Calculated properties

At the r2SCAN level, strontium zirconium fluoride (SrZrF$_{6}$) [Cmme] shows a mean electron mass of 10.00 electron masses.
According to r2SCAN+U, sodium nickel cobalt oxide (Na$_{3}$NiCo$_{3}$O$_{8}$) [R-3m] has a mean electron mass of 1.40 electron masses.